Q: What does DFT-PBEsol give for a PdSn4(001) slab [Ccce, orthorhombic] (9.6 Å thick film)?
A: The D(E) averaged from about 0.2 eV below to about 0.2 eV above E_F is 0.511 states/eV per atom.

Q: What does DFT-PBEsol give for Al2Cu [P-3m1, trigonal]?
A: The D(E) averaged from about 0.2 eV below to about 0.2 eV above E_F is 0.249 states/eV per atom and the ⟨v_F⟩ is 10.11 10⁵ m/s.

Q: What does DFT-PBEsol give for a (11-20)-oriented film of AuCd (roughly 8 Å in thickness, outermost Cd sites occupied by Tl) (remark: doubtful)?
A: The D(E) averaged from about 0.2 eV below to about 0.2 eV above E_F is 0.447 states/eV per atom.

Q: What does DFT-PBEsol give for a FeCo2(001) slab [I4/mmm, tetragonal] (21.3 Å thick film)?
A: The D(E) averaged from about 0.2 eV below to about 0.2 eV above E_F is 1.030 states/eV per atom, the spin polarization near the Fermi level is -63.25 % and the maximum atom-resolved spin moment is 2.549 μ_B.

Task: estimate the DFT-PBEsol result for a TaWMo(100) slab [Fmm2, orthorhombic] (4.8 Å thick film).
Answer: D(E) averaged from about 0.2 eV below to about 0.2 eV above E_F 1.389 states/eV per atom

Q: What does DFT-PBEsol give for the (100) surface of RuIr6 [C2/m] (12.7 Å film)?
A: The D(E) averaged from about 0.2 eV below to about 0.2 eV above E_F is 1.154 states/eV per atom.

Task: estimate the vdW-DF-cx result for an ordered NiGe0.5Si0.5(110) slab [Pmm2, orthorhombic] (9.1 Å thick film).
Answer: D(E) averaged from about 0.2 eV below to about 0.2 eV above E_F 0.283 states/eV per atom

Task: estimate the DFT (LDA) result for a fcc ScH2(110) slab (5.0 Å thick film).
Answer: D(E) averaged from about 0.2 eV below to about 0.2 eV above E_F 0.441 states/eV per atom

Task: estimate the DFT (LDA) result for a SrAg2As2(100) slab [P4/nmm, tetragonal] (8.8 Å thick film).
Answer: D(E) averaged from about 0.2 eV below to about 0.2 eV above E_F 0.440 states/eV per atom

Task: estimate the DFT-PBEsol result for MnP-type WP.
Answer: D(E) averaged from about 0.2 eV below to about 0.2 eV above E_F 0.398 states/eV per atom

Task: estimate the DFT-PBEsol result for Sb2POCl [P4/nmm, tetragonal].
Answer: D(E) averaged from about 0.2 eV below to about 0.2 eV above E_F 0.184 states/eV per atom

Task: estimate the r2SCAN+rVV10 result for the (11-20) surface of TaPbS2 [P63/mmc] (8.2 Å film) (remark: doubtful).
Answer: D(E) averaged from about 0.2 eV below to about 0.2 eV above E_F 0.468 states/eV per atom

Q: What does DFT-r2SCAN give for a PtCu(10-11) slab [R-3m, rhombohedral] (6.9 Å thick film)?
A: The D(E) averaged from about 0.2 eV below to about 0.2 eV above E_F is 0.777 states/eV per atom.

Q: What does DFT-PBEsol give for a WAs2(100) slab [C2/m, monoclinic] (4.0 Å thick film)?
A: The D(E) averaged from about 0.2 eV below to about 0.2 eV above E_F is 0.585 states/eV per atom.

Task: estimate the DFT-PBE result for a (111)-oriented film of Rh (roughly 9 Å in thickness, outermost Rh sites occupied by Co) (remark: doubtful).
Answer: D(E) averaged from about 0.2 eV below to about 0.2 eV above E_F 1.505 states/eV per atom

Task: estimate the DFT-PBE result for a Ru2CoNi(110) slab [Pmmm, orthorhombic] (8.4 Å thick film).
Answer: D(E) averaged from about 0.2 eV below to about 0.2 eV above E_F 1.371 states/eV per atom, spin polarization near the Fermi level -8.13 % and maximum atom-resolved spin moment 1.293 μ_B

Task: estimate the DFT-PBE result for MgPb [P4/mmm, tetragonal].
Answer: D(E) averaged from about 0.2 eV below to about 0.2 eV above E_F 0.449 states/eV per atom and ⟨v_F⟩ 11.99 10⁵ m/s

Task: estimate the DFT (LDA) result for an Al(001) slab [Fm-3m, cubic] (6.0 Å thick film) (remark: doubtful).
Answer: D(E) averaged from about 0.2 eV below to about 0.2 eV above E_F 0.372 states/eV per atom

Task: estimate the DFT-PBEsol result for a L11 CoPt(11-20) slab (5.3 Å thick film).
Answer: D(E) averaged from about 0.2 eV below to about 0.2 eV above E_F 1.297 states/eV per atom, spin polarization near the Fermi level -71.93 % and maximum atom-resolved spin moment 1.999 μ_B

Q: What does PBE+D2 give for a PdNiGeSi(010) slab [Pmn21, orthorhombic] (17.1 Å thick film)?
A: The D(E) averaged from about 0.2 eV below to about 0.2 eV above E_F is 0.415 states/eV per atom.

Task: estimate the DFT-r2SCAN result for a PtNi3(001) slab [C2/m, monoclinic] (8.5 Å thick film).
Answer: D(E) averaged from about 0.2 eV below to about 0.2 eV above E_F 0.959 states/eV per atom, spin polarization near the Fermi level -73.53 % and maximum atom-resolved spin moment 0.971 μ_B

Task: estimate the DFT-PBE result for HfZrCu [I4mm, tetragonal].
Answer: D(E) averaged from about 0.2 eV below to about 0.2 eV above E_F 0.536 states/eV per atom and ⟨v_F⟩ 4.068 10⁵ m/s

Q: What does DFT-PBEsol give for a B2 SiRu(110) slab (8.2 Å thick film)?
A: The D(E) averaged from about 0.2 eV below to about 0.2 eV above E_F is 0.439 states/eV per atom.

Q: What does DFT-PBE give for the (010) surface of CoNiB2 [Amm2] (8.6 Å film)?
A: The D(E) averaged from about 0.2 eV below to about 0.2 eV above E_F is 0.518 states/eV per atom.

Q: What does DFT-PBEsol give for a ZrTi2N3(001) slab [Immm, orthorhombic] (9.3 Å thick film)?
A: The D(E) averaged from about 0.2 eV below to about 0.2 eV above E_F is 0.366 states/eV per atom.

Task: estimate the MS2 result for an alpha-Ti(0001) slab [P63/mmc, hexagonal] (4.6 Å thick film).
Answer: D(E) averaged from about 0.2 eV below to about 0.2 eV above E_F 1.940 states/eV per atom

Task: estimate the WC result for a (110)-oriented film of NaBi (~7 Å thick ({100} of the parent cubic lattice), outermost Na replaced by Li) (remark: doubtful).
Answer: D(E) averaged from about 0.2 eV below to about 0.2 eV above E_F 0.927 states/eV per atom

Q: What does DFT-r2SCAN give for a NbWCN(11-20) slab [P3m1, trigonal] (7.3 Å thick film)?
A: The D(E) averaged from about 0.2 eV below to about 0.2 eV above E_F is 0.521 states/eV per atom.

Q: What does DFT-PBEsol give for Li4Cu2AgAl [R-3m, rhombohedral]?
A: The D(E) averaged from about 0.2 eV below to about 0.2 eV above E_F is 0.350 states/eV per atom.

Task: estimate the DFT (LDA) result for a 2D form of HfTe2 [P-3m1, trigonal] (thickness of 2 layers).
Answer: D(E) averaged from about 0.2 eV below to about 0.2 eV above E_F 0.277 states/eV per atom

Task: estimate the DFT-PBE result for a Ta2NbC3(001) slab [I4/mmm, tetragonal] (13.3 Å thick film).
Answer: D(E) averaged from about 0.2 eV below to about 0.2 eV above E_F 0.297 states/eV per atom

Task: estimate the DFT-PBEsol result for an ordered Hf0.5Ti1.5N(010) slab [Amm2, orthorhombic] (3.5 Å thick film).
Answer: D(E) averaged from about 0.2 eV below to about 0.2 eV above E_F 0.809 states/eV per atom